DFT results

compound; symmetry; system; functional; remark; result
Pca2_1 ZrO₂:(La,Sc) with 3.12% La and 3.12% Sc on the cation sublattice and 1.56% charge-compensating V_O on the O sublattice; -; zero stress, single Zr₃₀LaScO₆₃ SQS cell, homogeneous polarization switching with polar and spacer layers interchanged; r²SCAN+rVV10; -; "transition-state cell volume normalised by the number of cation sites 34.25 Å^3; theoretical energy gap (at the transition state) 4.0 eV"
cubic cobalt silicide CoSi₂; Fm3̄m; random substitution of silicon by tin, 4% of Si sites, equivalent to 2.9 per 100 total lattice sites, no thermal vibrations, isotropic average; PBEsol + Kubo-Greenwood; the extrapolation to zero broadening is over 20% unsure; "residual (zero-temperature) resistivity 4.1 μΩ cm; residual resistivity per unit defect concentration 1.4 μΩ cm per % of sites"
4H-SiC; -; P–Mg complex (PSi–MgSi), 4H polytype, +1 charge state, C1 symmetry; HSE06 at r²SCAN's lattice; -; minimum P-C bond distance at the defect site 1.742 angstrom
otherwise H-covered Si(001)-2×1; -; band of the Ge-C stretch of CH3 bonded to Ge (one mode per cell) at the reacting site after the step SiH3CH3(g) → SiH3* + CH3* (at neighbouring atoms of two dimers in one row (bare Ge and bare Ge)), 2.4 nm² cell; r²SCAN+rVV10; "not checked against measurements; the product may have lower forms"; IR intensity per cell with the field normal to the surface 2.4 km/mol
TS3 (aqueous Ge–O cleavage by HF₂⁻, Ge(OGeH₃)(OH)₂-OGeH₃ cluster model of GeO₂); -; "3 further explicit waters, etchant at 1 mol/L, associative path; at this point: Ge-O breaks"; B3LYP-D4/C-PCM; -; "internuclear distance of the scissile Ge–O bond to the leaving group 2.767 angstrom; imaginary frequency magnitude 75 cm^-1"
sapphire (Al₂O₃); -; interstitial Pd diffusion, path: the lowest for long-range travel, charge +2; DFT (r2SCAN); "a change of spin could lower the barrier; the supercell may bias an open shell's anisotropy; not checked against measurements"; "migration energy E_m at ΔV/V_0 = -1.5% (hydrostatic) 3.104 eV; migration energy E_m at ΔV/V_0 = +1.5% (hydrostatic) 2.897 eV; activation energy for migration under -2% biaxial strain in the (001) plane 3.038 eV; activation energy for migration under +2% biaxial strain in the (001) plane 2.905 eV; E_m under [100] uniaxial stress at -1% strain (most favourable orientation) 2.933 eV; E_m under [100] uniaxial stress at +1% strain (most favourable orientation) 2.894 eV"
gas-phase reaction TiBr₃I + HI → TiBr₂I₂ + HBr; -; -; ωB97X-D3(BJ); -; "entropy of the singlet transition state relative to the separated reactants at 298 K and 1 bar -135.6 J/(mol K); ZPVE term in the enthalpy barrier for the singlet channel with respect to infinitely separated reactants -3.7 kJ mol⁻¹"
orthorhombic PbZrO₃; -; Ru interstitial (Ruᵢ); r²SCAN with HSE06 band edges; "a lower state may be missing; less sure for a partly filled d or f shell; an unsure finite-size correction; the host's gap is unsure"; "(5+/4+) charge transition level above the VBM 0.94 eV; (5+/4+) charge transition level below the CBM 2.92 eV"